Computed values

Mn2CoO3 (manganese cobalt oxide) [#71], (0 0 1)-oriented surface, d_slab = 13.4 Å
functional: GGA-PBEsol
average nearest-neighbor distance: 2.083 Å
film thickness (nucleus to nucleus): 11.83 Å
shortest nearest-neighbor distance: 2.016 Å

Sn4MgGeO6, two-dimensional (2D) nanosheet
functional: GGA-PBEsol
average nearest-neighbor distance: 2.078 Å
z_max − z_min of the atomic positions: 2.475 Å
lattice parameter a: 5.347 Å
lattice constant b: 15.98 Å
mean interatomic distance between tin and its 4 nearest neighbouring atoms: 2.227 Å
mean interatomic distance between germanium and its 4 nearest neighbouring atoms: 2.086 Å

(11-20) hexagonal MoP surface, d_slab = 4.9 Å
functional: GGA-PBE
average nearest-neighbor distance: 2.413 Å
film thickness (nucleus to nucleus): 3.729 Å
shortest nearest-neighbor distance: 2.355 Å

(0 0 1) cubic ScN surface, d_slab = 15.7 Å
functional: GGA-PBEsol
average nearest-neighbor distance: 2.198 Å
film thickness (nucleus to nucleus): 13.30 Å
shortest nearest-neighbor distance: 2.162 Å

TaVO5 (tantalum vanadium oxide) [#31], (1 0 0)-oriented surface, d_slab = 7.5 Å
functional: GGA-PBE
average nearest-neighbor distance: 1.754 Å
film thickness (nucleus to nucleus): 6.343 Å
shortest nearest-neighbor distance: 1.606 Å

MoNi3 [Pmmn], (100) surface, 4.2 Å film
functional: GGA-PBEsol
average nearest-neighbor distance: 2.396 Å
film thickness (nucleus to nucleus): 2.156 Å
shortest nearest-neighbor distance: 2.373 Å

(0 0 1) cotunnite-type BaI2 surface, d_slab = 15.9 Å
functional: GGA-PBEsol
average nearest-neighbor distance: 3.423 Å
film thickness (nucleus to nucleus): 16.88 Å
shortest nearest-neighbor distance: 3.416 Å

Cd2Zn3S5 (cadmium zinc sulfide) [#160], (11-20)-oriented surface, d_slab = 6.0 Å
functional: GGA-PBE
average nearest-neighbor distance: 2.362 Å
film thickness (nucleus to nucleus): 4.541 Å
shortest nearest-neighbor distance: 2.267 Å

ZrTiO4 (zirconium titanium oxide) [#51], (1 0 0)-oriented surface, d_slab = 3.9 Å
functional: GGA-PBEsol
average nearest-neighbor distance: 1.896 Å
film thickness (nucleus to nucleus): 2.456 Å
shortest nearest-neighbor distance: 1.761 Å

(1 0 0) intermetallic PdZnAl4 surface [#97], d_slab = 6.2 Å
functional: GGA-PBE
average nearest-neighbor distance: 2.554 Å
film thickness (nucleus to nucleus): 4.781 Å
shortest nearest-neighbor distance: 2.546 Å

rock-salt BaTe [Fm-3m], (110) surface, 19.7 Å film
functional: GGA-PBEsol
average nearest-neighbor distance: 3.414 Å
film thickness (nucleus to nucleus): 17.19 Å
shortest nearest-neighbor distance: 3.347 Å

(0 0 1) rocksalt ZnO surface [#225], d_slab = 10.8 Å
functional: GGA-PBE
average nearest-neighbor distance: 2.156 Å
film thickness (nucleus to nucleus): 8.704 Å
shortest nearest-neighbor distance: 2.137 Å

(10-10) intermetallic Ti3Ta3Ru4Cu2 surface [#164], d_slab = 3.8 Å
functional: GGA-PBE
average nearest-neighbor distance: 2.474 Å
film thickness (nucleus to nucleus): 2.465 Å
shortest nearest-neighbor distance: 2.313 Å

Co2C [Pnnm], (100) surface, 8.6 Å film
functional: GGA-PBEsol
average nearest-neighbor distance: 1.870 Å
film thickness (nucleus to nucleus): 7.304 Å
shortest nearest-neighbor distance: 1.844 Å

(1 1 0) Cd3SeS2 surface [#36], d_slab = 12.6 Å
functional: r²SCAN
average nearest-neighbor distance: 2.531 Å
film thickness (nucleus to nucleus): 10.97 Å
shortest nearest-neighbor distance: 2.463 Å

MoFe3 [P63/mmc], (0001) surface, 8.1 Å film
functional: GGA-PBEsol
average nearest-neighbor distance: 2.443 Å
film thickness (nucleus to nucleus): 6.024 Å
shortest nearest-neighbor distance: 2.429 Å

PdNi2 [P-3m1], (10-10) surface, 6.9 Å film
functional: GGA-PBE
average nearest-neighbor distance: 2.452 Å
film thickness (nucleus to nucleus): 5.441 Å
shortest nearest-neighbor distance: 2.381 Å

TaS (tantalum sulfide) [#187], (11-20)-oriented surface, d_slab = 8.2 Å
functional: GGA-PBE
average nearest-neighbor distance: 2.487 Å
film thickness (nucleus to nucleus): 6.997 Å
shortest nearest-neighbor distance: 2.437 Å

alpha-quartz SiO2 [P3221], (0001) surface, 5.4 Å film
functional: GGA-PBEsol
average nearest-neighbor distance: 1.578 Å
film thickness (nucleus to nucleus): 4.479 Å
shortest nearest-neighbor distance: 1.525 Å

(1 0 0) FeB-type TiSi surface, d_slab = 9.7 Å
functional: GGA-PBEsol
average nearest-neighbor distance: 2.441 Å
film thickness (nucleus to nucleus): 8.069 Å
shortest nearest-neighbor distance: 2.367 Å

LiTaO3 (lithium tantalum oxide) [#63], (0 1 0)-oriented surface, d_slab = 15.1 Å
functional: GGA-PBEsol
average nearest-neighbor distance: 1.881 Å
film thickness (nucleus to nucleus): 13.56 Å
shortest nearest-neighbor distance: 1.784 Å